{"formula": "added chlorine atom in amorphous W4N", "case": "averaged over cells", "xc": "DFT-r2SCAN", "remark": "not checked against measurements; a most stable site has a host atom moved to another place, and a lower one may have been missed; an unconverged hop may be higher; a learned potential made the glass", "zero-point vibrational energy correction to the activation energy of diffusion [eV]": -0.01}
{"formula": "near-interface H-decorated N_C defect in the polar-face SiO2/4H-SiC stack", "case": "depth 3.9 Å in the 4H-SiC, SiO2 on Si-face (0001), interface 1", "xc": "HISS", "remark": "one site in one model; the passivant doesn't stay bonded at the defect; its depth differs with its charge; not checked against measurements", "binding energy relative to an isolated H atom (positive if bound) with the Fermi level at the 4H-SiC valence band maximum [eV]": 1.55}
{"formula": "a single Sn adatom on Si(111), with one F on each top Si atom", "xc": "HSE06+D3(BJ)//r2SCAN+rVV10", "remark": "the same calculation in r2SCAN+rVV10 missed its lab check on metal adatoms; the adatom is metastable, as it's lower once it enters or rearranges the surface; an idealized termination", "ΔE_ads from the free atom (negative = exothermic) [eV]": -1.018}
{"formula": "wurtzite AlN", "sg": "P63mc", "case": "Au on Al's site, net spin 1 μB at charge -1 and 0 μB at charge -2", "xc": "DFT-r2SCAN", "remark": "this method missed its lab check", "(−/2−) defect level above the top of the valence band [eV]": 2.31, "(−/2−) defect level below the bottom of the conduction band [eV]": 2.60}
{"formula": "gaseous Ru(OC6H5)(cyclo[CHCHCHCHN])", "xc": "ωB97X-D3(BJ)", "permanent electric dipole moment (μ) [D]": 1.27}
{"formula": "InGaZnO4 with an amorphous structure", "case": "reaction Zn-O + HCl → Zn-Cl + H-O of one molecule with one Zn-O bond, for one 1.95 Å bond taken as typical, with O (coordinated to 2 Zn and 2 In, at 93°, 93° and 127° to the bond) displaced from the attacked Zn (4-fold coordinated by O)", "xc": "r2SCAN on r2SCAN+rVV10 geometries", "remark": "the same calculation in r2SCAN+rVV10 missed its lab check on reaction energies; a learned potential made the glass; other bonds change too; the search is unsure in glasses with a metal; the molecule falls apart with no barrier; the attacked bond doesn't fully break", "ΔE_rxn (vs. free molecule + empty glass, negative = favourable) [eV]": 1.52}
{"formula": "α-quartz silica", "case": "complex of a C-on-Si substitution and a Zr-on-Si substitution, charge -1, spin 1/2, about C1 symmetry, nucleus: Zr with 5 O at 1.94 to 2.13 Å, part of the defect, 3.04 Å from the atom with the most spin", "xc": "PBEsol on HSE06 geometries", "remark": "a lower, rearranged state exists", "⁹¹Zr quadrupole coupling constant CQ [MHz]": -52.4, "Voronoi spin population of the atom [electrons]": 0.043}
{"formula": "Mo(110), with half a layer of O in threefold hollows (2×1)", "case": "one impact of a neutral 35 eV Ar atom, incident along the normal, aimed at a point 0.1 Å from the middle of the widest gap between the top atoms, on a line that passes 1.57 Å from Mo 0.1 Å below the top and 1.60 Å from Mo 0.1 Å below the top, slab at 0 K", "xc": "r2SCAN molecular dynamics", "remark": "not checked against measurements; one trajectory, not a mean", "number of substrate bonds left broken": 0.00}
{"formula": "gaseous Co(SiH3)(CO)3", "case": "name: tricarbonyl(silyl)cobalt", "xc": "binary-encounter-Bethe (BEB) theory on Hartree-Fock orbitals with an ωB97M-V threshold", "remark": "not checked against measurements; its ionization threshold is unsure", "total electron-impact ionization cross section at 8 eV [Å²]": 0.00577, "total electron-impact ionization cross section at 10 eV [Å²]": 0.327}
{"formula": "amorphous In-Ga oxide (In:Ga = 1:5)", "case": "Ga atom (bonded to 5 O; 2.83 Å from the defect) at an O vacancy (charge +2; the missing O was bonded to 1 In and 2 Ga; nearest metals Ga at 2.2 Å, Ga at 2.4 Å, Ga at 2.8 Å, Ga at 2.8 Å and In at 2.9 Å)", "xc": "DFT-r2SCAN", "remark": "not checked against measurements; a learned potential made the glass; without the cell's charged background, about 0.2 eV higher per unit of positive charge; with the core hole its sign may differ", "Ga 1s binding energy shift without final-state effects, relative to the Ga average in the defect-free film [eV]": -0.36, "initial-state Ga 1s core-level binding energy shift relative to the same atom in the defect-free structure [eV]": 0.15}
{"formula": "[Ce(C2H5O7P2)(H2O)6](aq) ⇌ [Ce(C2H4O7P2)(H2O)4]⁻(aq) + 2 H2O + H⁺(aq)", "case": "ligand, in any protonation state: 1-hydroxyethane-1,1-diphosphonate", "xc": "ωB97M-V/SMD//B3LYP-D4 with 12 explicit outer waters", "remark": "this method missed its lab check; the method's mean absolute error on like measurements is 1.6 log units", "negative base-10 logarithm of the acid dissociation constant at 25 °C": 5.7, "standard free energy of reaction (ΔG°_r, 25 °C) [kJ mol⁻¹]": 32.7}
{"formula": "Si_W in a-Ta40W35Si25", "case": "mean of the per-site values", "xc": "RPBE on r2SCAN geometries", "remark": "not checked against measurements; a learned potential made the glass; only 1 site gave a value; sites were chosen for an easy hop of the host's atom", "binding energy of the solute–V_W pair at neighbouring sites (positive = bound) [eV]": 0.29, "hopping barrier to a neighbouring vacant W site [eV]": 1.58, "excess activation energy of vacancy-mediated hopping over W's own (hop barrier difference less vacancy binding) [eV]": -1.30}